First-principles data

With r²SCAN on HSE06 geometries, we obtain for N on O's site next to interstitial Li in monoclinic HfO2 (space group P21/c) (charge +1, spin 1/2, on the O site with 3 Hf at a mean 2.08 Å, about C1 symmetry, nucleus: O with 3 Hf at 2.03 to 2.16 Å, 2.86 Å from the atom with the most spin) (remark: this charge is never the stable one) a ¹⁷O NQCC of 0.73 MHz and a Voronoi spin population of the atom of 0.025 electrons.
With r²SCAN on HSE06 geometries, we obtain for a nearest-neighbor Al_Si–Sn_Si pair in α-quartz silicon dioxide (charge 0, spin 1/2, about C1 symmetry, nucleus: O with 1 Al at 1.82 Å and 1 Sn at 1.98 Å, with the most spin) (remark: HSE06, which gave the structure, may spread the hole too far) a ¹⁷O NQCC of -8.74 MHz and a Voronoi spin population of the atom of 0.635 electrons.
Calculations on Pb_Zr in baddeleyite (zirconium oxide) (charge -1, spin 1/2, about C1 symmetry, nucleus: O with 3 Zr at 2.10 to 2.22 Å and 1 Pb at 2.43 Å, 2.43 Å from the atom with the most spin) with r²SCAN on HSE06 geometries (remark: this charge is never the stable one) yield a ¹⁷O NQCC of -1.43 MHz and a Voronoi spin population of the atom of 0.055 electrons.
With r²SCAN on HSE06 geometries, we obtain for Al on Ga's site next to Li on Ga's site in beta-Ga2O3 (space group C2/m) (charge 0, spin 1, on the Ga site with 4 O at a mean 1.84 Å and the Ga site with 6 O at a mean 2.00 Å, about C1 symmetry, nucleus: O with 3 Ga at 1.85 to 1.99 Å, 3.94 Å from the atom with the most spin) a ¹⁷O NQCC of 3.00 MHz and a Voronoi spin population of the atom of 0.153 electrons.
Calculations on a nearest-neighbor Si_La–Sr_La pair in A-type lanthanum(III) oxide (charge +1, spin 1/2, about C1 symmetry, nucleus: O with 5 La at 2.61 to 2.81 Å and 3 O at 2.80 to 2.98 Å, with the most spin) with r²SCAN on HSE06 geometries (remark: a lower, rearranged state exists) yield a ¹⁷O NQCC of -14.0 MHz and a Voronoi spin population of the atom of 0.796 electrons.
Calculations on a nearest-neighbor Mg_Al–Cu_i pair in sapphire (aluminium oxide) (charge -1, spin 1/2, about C3 symmetry, nucleus: O with 3 Al at 1.79 to 1.88 Å and 1 Cu at 2.14 Å, 2.38 Å from the atom with the most spin, mean of 3 alike) with r²SCAN on HSE06 geometries (remark: this charge is never the stable one; the sign means little, as η is near 1) yield a ¹⁷O NQCC of 2.04 MHz.
With r²SCAN on HSE06 geometries, we obtain for F on O's site next to a vacancy of O in HfSiO4 (space group I41/amd) (charge -2, spin 1/2, about Cs symmetry, nucleus: O with 1 Si at 1.64 Å and 2 Hf at 2.05 to 2.32 Å, 2.32 Å from the atom with the most spin, mean of 2 alike) a ¹⁷O NQCC of -3.21 MHz and a Voronoi spin population of the atom of 0.025 electrons.
Calculations on Au_Ga in IGZO (space group P2/m) (Ga and Zn ordered in rows, charge -1, spin 1/2, about Cs symmetry, nucleus: O with 1 Au at 2.07 Å and 3 In at 2.17 to 2.21 Å, 2.07 Å from the atom with the most spin) with r²SCAN on HSE06 geometries yield a ¹⁷O NQCC of -3.32 MHz and a Voronoi spin population of the atom of 0.078 electrons.
With HSE, we obtain for a nearest-neighbor F_O–F_O pair in zircon-type ZrSiO4 (charge +1, spin 1/2, about C2 symmetry, nucleus: O with 1 Si at 1.61 Å and 2 Zr at 2.14 to 2.20 Å, 2.14 Å from the atom with the most spin, mean of 2 alike) (remark: this charge is never the stable one; the sign means little, as η is near 1) a ¹⁷O NQCC of -2.85 MHz and a quadrupolar asymmetry parameter ηQ of 0.98.
Calculations on a nearest-neighbor F_O–Sc_Mg pair in magnesia (space group Fm-3m) (charge 0, spin 1, about Cs symmetry, nucleus: O with 5 Mg at 2.02 to 2.14 Å and 1 Sc at 2.19 Å, 2.19 Å from the atom with the most spin, mean of 2 alike) with r²SCAN on HSE06 geometries (remark: the ground state is unsure) yield a ¹⁷O NQCC of -0.90 MHz and a Voronoi spin population of the atom of 0.061 electrons.
With r²SCAN on HSE06 geometries, we obtain for Y_Hf in ordered Hf0.5Zr0.5O2 (space group Pc) (polar orthorhombic phase, Hf and Zr in alternate (001) planes, charge 0, spin 1/2, about C1 symmetry, nucleus: O with 2 Hf at 2.06 to 2.12 Å and 1 Zr at 2.18 Å, 2.7 Å from the atom with the most spin) (remark: a lower, rearranged state exists; the defect's images may have set the spin's place) a ¹⁷O NQCC of 0.78 MHz and a Voronoi spin population of the atom of 0.061 electrons.
Calculations on Mo_Sn in rutile stannic oxide (charge +1, spin 1/2, about D2h symmetry, nucleus: O with 3 Sn at 2.06 Å, 3.61 Å from the atom with the most spin, mean of 4 alike) with r²SCAN on HSE06 geometries yield a ¹⁷O NQCC of 6.44 MHz and a Voronoi spin population of the atom of 0.001 electrons.